Calculated properties

| formula | symmetry | case | functional | isotropic hyperfine parameter A_iso of ¹⁴N [MHz] | axial part b of the ¹⁴N hyperfine interaction (A∥ = a_iso + 2b) [MHz] | ¹⁴N NQCC [MHz] | ∫(ρ↑ − ρ↓) dV over the atom's Voronoi cell [electrons] |
|---|---|---|---|---|---|---|---|
| β-Si3N4 | P63/m, hexagonal | nitrogen-on-silicon antisite (NSi), charge +2, spin 1/2, about Cs symmetry, nucleus: N with 3 Si at 1.72 to 1.73 Å, 2.8 Å from the atom with the most spin, mean of 2 alike | PBEsol on HSE06 geometries | 0.77 | 1.36 | -2.09 | 0.022 |